UGeTe [No. 139] by PBEsol → lattice parameter along the a axis 4.069 Å, lattice parameter c 16.89 Å [experimental value: a = 4.106 Å (tetragonal)]
Nb2Rh9Zn [P4/mmm] by r2SCAN → lattice parameter along the a axis 3.853 Å, lattice parameter c 11.49 Å
CaNiSi2 [Cmcm] by r2SCAN → lattice parameter along the a axis 4.083 Å, b-axis lattice constant 16.73 Å, lattice parameter c 3.905 Å, ρ$_{calc}$ 3.859 g/cm³, average nearest-neighbor distance 2.479 Å, minimum interatomic distance 2.287 Å
CaAu$_2$In [No. 194] by r2SCAN → lattice parameter along the a axis 4.733 Å, lattice parameter c 9.149 Å, ρ$_{calc}$ 10.27 g/cm³, average nearest-neighbor distance 2.916 Å, minimum interatomic distance 2.856 Å
Co$_5$Ni$_3$ [No. 119], Zn dopant on a Co site (next to 6 Co and 6 Ni), 1 out of 20 by PBEsol → lattice parameter along the a axis 3.480 Å, lattice parameter c 13.82 Å, average bond length at the dopant site (12 nearest neighbors) 2.490 Å, change in average atomic volume 0.585 %
Sc$_2$Ir$_3$Rh$_3$B$_4$ [No. 10] by r2SCAN → lattice parameter along the a axis 5.359 Å, b-axis lattice constant 3.046 Å, lattice parameter c 9.342 Å
Pd$_5$S$_2$ [No. 2] by r2SCAN → lattice parameter along the a axis 5.488 Å, b-axis lattice constant 5.827 Å, lattice parameter c 7.349 Å
HfCo$_2$Ga [No. 123] by r2SCAN → lattice parameter along the a axis 4.027 Å, lattice parameter c 3.303 Å